Computed values

Q: What does ωB97X-D3(BJ) give for gaseous COBr⁻ (singlet, in loosely held pieces, anion of: bromooxocarbon)?
A: The C-O distance is 1.130 Å, the C-Br distance is 3.306 Å and the Br-C-O angle is 99 degrees.

Task: estimate the ωB97X-D3(BJ) result for gaseous COF2⁻ (doublet, anion of: carbonyl fluoride).
Answer: C-O distance 1.224 Å, C-F distance (center to ligand) 1.454 Å, F-C-F angle 101 degrees and F-C-O angle 117 degrees

Q: What does ωB97X-D3(BJ) give for gaseous CO⁺ (doublet, cation of: carbon monoxide)?
A: The C-O distance is 1.109 Å.

Task: estimate the ωB97X-D3(BJ) result for gaseous HCOCl⁺ (doublet, cation of: formyl chloride).
Answer: C-O distance 1.226 Å, C-H distance 1.109 Å, C-Cl distance 1.644 Å, Cl-C-H angle 122 degrees, Cl-C-O angle 122 degrees and H-C-O angle 116 degrees